Q: What does r2SCAN give for SrPd5As3 (space group Cmcm, no. 63)?
A: The worst-axis ρ0λ is 42.0 ×10⁻¹⁶ Ω m².

Task: estimate the r2SCAN result for BaCuF5 (space group Imma, no. 74).
Answer: E above hull 48 meV/atom, cohesive energy of the solid 4.24 eV atom⁻¹ and mass density 4.61 g/cm³

Q: What does r2SCAN+rVV10 give for Cu2MnSnTe4 (space group I-42m, no. 121)?
A: The shear modulus μ is 19.3 GPa, the elastic modulus (E) is 51.5 GPa, the Poisson's ratio is 0.33, the mass density is 5.83 g/cm³, the hydrostatic bulk modulus is 51.1 GPa and the universal anisotropy index A^U is 0.75.

Task: estimate the r2SCAN shifted to the HSE06 gap result for Pr2HfS5 (space group Pnma, no. 62).
Answer: RI (long-wavelength limit) 2.77, optical permittivity ε_opt 7.68, n(589 nm) 3.00, Δn(λ → ∞) 0.077, Δn(589 nm) 0.109 and photon energy at which the direct absorption coefficient reaches 1 μm⁻¹ 2.49 eV

Task: estimate the r2SCAN result for Zr3NiPdAuZn3 (space group P-6, no. 174).
Answer: avg. Bader vol. (Zr) 14.5 Å3, avg. Bader vol. (Ni) 18.1 Å3, avg. Bader vol. (Pd) 22.4 Å3, avg. Bader vol. (Au) 22.8 Å3 and avg. Bader vol. (Zn) 15.3 Å3

Task: estimate the r2SCAN result for Eu5Zr3S12 (space group P-62m).
Answer: formation energy -2.13 eV atom⁻¹

Q: What does r2SCAN shifted to the HSE06 gap give for DyCd2SbO6 (space group R3, no. 146)?
A: The RI (long-wavelength limit) is 1.97, the optical permittivity ε_opt is 3.89, the n(589 nm) is 2.01, the Δn(λ → ∞) is 0.041, the Δn(589 nm) is 0.044 and the Abbe number is 32.

Task: estimate the r2SCAN result for Ni8Ga2Si (space group C2/m, no. 12).
Answer: zz component of the Ga electric-field-gradient tensor in its principal axis system -3.26 ×10²¹ V/m², η of the EFG at Ga 0.64, magnitude of CQ(Ga) 13.5 MHz, highest-frequency Ga NQR line 7.20 MHz, zz component of the Si electric-field-gradient tensor in its principal axis system -1.41 ×10²¹ V/m² and η of the EFG at Si 0.48

Task: estimate the r2SCAN+rVV10 result for Na2BaSnTe4 (space group I-42m, no. 121).
Answer: electron effective mass for density of states calculations 0.36 m_0, effective density of states in the conduction band at 300 K 5.3e+18 per cm³, energy of the next conduction band above the lowest one 1.72 eV, hole effective mass mh* 0.63 m_0, mh* (DOS) 0.74 m_0 and effective density of states for holes at T = 300 K 1.6e+19 per cm³

Task: estimate the r2SCAN result for seligmannite PbCuAsS3.
Answer: electron effective mass for density of states calculations 0.84 m_0, effective density of states in the conduction band at 300 K 1.9e+19 per cm³, energy of the next conduction band above the lowest one 0.17 eV, hole effective mass mh* 0.95 m_0, mh* (DOS) 1.2 m_0 and effective density of states for holes at T = 300 K 3.5e+19 per cm³

Q: What does r2SCAN+U+rVV10 give for K2CuMnCl5 (space group Cmc21)?
A: The atomic volume is 23.9 Å³ per atom.

Q: What does r2SCAN give for Co2Zr3B2N3 (space group I4/mmm, no. 139)?
A: The formation energy is -1.24 eV atom⁻¹.

Q: What does r2SCAN give for YV6Sn4Ge2 (space group P6/mmm, no. 191)?
A: The CIE 1976 lightness is 76, the a* value is -1, the CIE 1976 b* coordinate is 3 and the CIELAB chroma C* is 3.

Q: What does HSE06 give for C18H10Cl8CuF4N2S2 (space group P-1, no. 2)?
A: The calculated band-gap energy is 3.24 eV.

Task: estimate the r2SCAN result for BaNiSi3 (space group I4mm, no. 107).
Answer: zz component of the Ba electric-field-gradient tensor in its principal axis system 3.41 ×10²¹ V/m², η of the EFG at Ba 0.00, magnitude of CQ(Ba) 19.5 MHz, highest-frequency Ba NQR line 9.74 MHz, zz component of the Ni electric-field-gradient tensor in its principal axis system -1.08 ×10²¹ V/m² and η of the EFG at Ni 0.00

Task: estimate the r2SCAN result for HfTiAl (space group P63/mmc, no. 194).
Answer: R(450 nm) 51 %, R(550 nm) 52 %, R(633 nm) 52 % and R(650 nm) 53 %

Task: estimate the r2SCAN result for La3Ni4Al4 (space group I-43m, no. 217).
Answer: zz component of the La electric-field-gradient tensor in its principal axis system -21.6 ×10²¹ V/m², η of the EFG at La 0.00, magnitude of CQ(La) 108 MHz, highest-frequency La NQR line 23.1 MHz, zz component of the Ni electric-field-gradient tensor in its principal axis system -0.56 ×10²¹ V/m² and η of the EFG at Ni 0.00

Task: estimate the r2SCAN result for ScRu2Si (space group P4/mmm, no. 123).
Answer: atomic volume 14.0 Å³ per atom

Task: estimate the r2SCAN result for Nb2MnIr5 (space group Amm2, no. 38).
Answer: Nb 4d electron count per atom (filled states) 4.2, occupied Nb 4d band centre relative to EF -3.38 eV, Mn 3d electron count per atom (filled states) 5.6, occupied Mn 3d band centre relative to EF -3.07 eV, Ir 5d electron count per atom (filled states) 7.9 and occupied Ir 5d band centre relative to EF -3.57 eV

Task: estimate the r2SCAN+rVV10 result for K2Hg2Br5 (space group C2/m, no. 12).
Answer: calculated band-gap energy 0.00 eV

Q: What does r2SCAN give for MgPtZn (space group Cmcm)?
A: The shear modulus μ is 39.9 GPa, the elastic modulus (E) is 106 GPa, the Poisson's ratio is 0.33, the mass density is 9.51 g/cm³, the hydrostatic bulk modulus is 96.2 GPa and the universal anisotropy index A^U is 0.54.

Task: estimate the r2SCAN result for Ca2IrSi (space group Amm2, no. 38).
Answer: Ca-3d N(EF) per eV per Ca atom 0.25, Ir-5d N(EF) per eV per Ir atom 0.43 and Si-3p N(EF) per eV per Si atom 0.50

Q: What does r2SCAN+U give for In2NpO6 (space group P42/mnm)?
A: The E above hull is 7 meV/atom and the mass density is 7.75 g/cm³.

Task: estimate the r2SCAN result for Nb5Mo3 (space group P4/mmm).
Answer: formation energy -0.11 eV atom⁻¹